[r2SCAN meta-GGA] trigonal Sn3Ge7Si2 in P3m1, No. 156, Sb replacing Sn (Sb_Sn) (next to 1 Ge and 3 Sn), sublattice concentration 1/9: density of states N(E) averaged over approximately EF ± 0.4 eV = 0.206 states/eV per atom
[r2SCAN+SOC] monoclinic Ta5C2N3 in Cm, No. 8, neutral vacant Ta site (Va_Ta) (site 1 of 5), 30-atom host supercell: density of states N(E) averaged over approximately EF ± 0.4 eV = 0.404 states/eV per atom